Within DFT-LDA, anatase-type SnO2 (space group I41/amd) (on the lattice of ZrO2) is found to have a m_e* of 0.18 m_e. Measurements on unstrained SnO2 (P42/mnm) find an electron mass of 0.3 m_e (density-of-states).